InGaSc4N6 (Cm) by r2SCAN → Sc-site bond length averaged over the 4 nearest neighbours 2.144 Å
Li2Sc2Se3Te (C2) by r2SCAN → Sc-site bond length averaged over the 4 nearest neighbours 2.623 Å
CuHg<sub>2</sub>ScTe<sub>4</sub> (Cm, #8) by r2SCAN → Sc-site bond length averaged over the 4 nearest neighbours 2.820 Å